First-principles data

formula, symmetry, system, functional, remark, surface energy γ [J/m2]
CdTe2Zn(001), P-4m2, -, r²SCAN+rVV10, -, 0.5
Fe8Pt(110), I4/mmm, -, DFT (r2SCAN), -, 2.3
SeZr2(10-13), P6_3/mmc, -, DFT (r2SCAN), -, 1.6
C2HoKO6(10-1), C2/c, -, DFT (r2SCAN), -, 0.5
O7Sc2V2(001), C2/m, -, r²SCAN+U+rVV10, perhaps lowered by a distortion, 1.1
Ca2Rh3Ge5, Ibam, (021) surface, DFT (r2SCAN), -, 1.1
perovskite-type BRh3Tm(310), -, -, DFT (r2SCAN), -, 2.4
Ni5YZn7(011), Imm2, no spin, DFT (r2SCAN), -, 1.6
F19Fe10O(115), Amm2, -, r²SCAN+U+rVV10, may be polar, 0.8
NiSi2Ta2(31-1), C2/m, no spin, DFT (r2SCAN), -, 2.2
half-Heusler BiPdY(310), -, -, DFT (r2SCAN), -, 1.1
AlCo6Fe5(123), Immm, -, DFT (r2SCAN), -, 2.7